DFT results

GGA-PBEsol predicts that a neutral Zr_In center in InZr4C2S in P-6m2 (32-atom cell) has a mean density of states in a window of roughly ±0.4 eV centred on E_F of 0.402 states/eV per atom.